{"compound": "rocksalt scandium monoarsenide", "system": "(001) facet, thickness t = 16.2 Å", "method": "DFT (LDA)", "work function Φ [eV]": 4.60}
{"compound": "manganese tetraboride (MnB₄)", "system": "film, in (010) orientation,, approx. thickness 11 Å, Al instead of the outermost B", "method": "DFT (PBEsol)", "work function Φ [eV]": 3.93}
{"compound": "TaCo", "space_group": "P6₃/mmc, hexagonal", "system": "(101̄0) facet, thickness t = 4.3 Å", "method": "DFT (PBEsol)", "work function Φ [eV]": 4.40}
{"compound": "BaCaSb", "space_group": "P4/nmm, tetragonal", "system": "(100) facet, thickness t = 9.9 Å", "method": "DFT (PBEsol)", "work function Φ [eV]": 2.68}
{"compound": "NbSn₂PtS₈", "space_group": "P2/m, monoclinic", "system": "2D form, 1 ML", "method": "r²SCAN+D3(BJ)", "remark": "doubtful", "work function Φ [eV]": 5.70}
{"compound": "LaPdGa2Si", "space_group": "Imm2", "system": "(100) surface, 4.2 Å film", "method": "r²SCAN+SOC", "work function Φ [eV]": 3.90}
{"compound": "β-ZrSi", "space_group": "Cmcm", "system": "(100) surface, 5.6 Å film", "method": "BLYP", "work function Φ [eV]": 3.54}
{"compound": "MgAg₂TeSe₄", "space_group": "Imma, orthorhombic", "system": "(110) facet, thickness t = 8.3 Å", "method": "DFT (PBEsol)", "work function Φ [eV]": 4.81}